We ran PET-OMat-S (machine-learned potential) on Mg2HgZnSe4 (Cm) and found that its volume per atom is 27.0 A^3/atom.
When trigonal Li2ZrF6 is calculated with DFT-PBEsol (remark: without LO-TO splitting), the highest Γ-point phonon frequency is 571 cm^-1.
We ran DFT-PBEsol on a 2D slab of InSb3Te6 (remark: doubtful) and found that its EA is 4.68 eV.
We ran DFT-PBE on Sc3AlO6 (R3) (remark: without LO-TO splitting) and found that its highest Γ-point phonon frequency is 645 cm^-1.
When Pb2SiSe4 (P21/c) ([001] axis strained uniaxially by +1%) is calculated with GFN1-xTB (tight binding), the ΔE vs. the undeformed cell is 0.259 meV per atom and the uniaxial stress (+ tensile, − compressive) is 0.298 GPa.
We ran DFT-PBE on FeCo2CSn (P4/mmm) ((001) in-plane biaxial strain of +1.5%, no out-of-plane cell relaxation) and found that its mean NN distance is 2.109 Å, its shortest Fe–X distance (X in the first shell) is 1.947 Å and its d_max from Fe to its first coordination shell is 1.947 Å.
We ran DFT-PBE on Cs2RbI3 (I4/mmm) and found that its elastic stiffness constant C13 is 2.56 GPa, its elastic stiffness constant C33 is 20.01 GPa and its elastic stiffness constant C44 is 2.69 GPa.
We ran PBEsol+D3(BJ)-ATM on MgCl2 (P42/mnm) and found that its low-frequency dielectric constant is 7.4.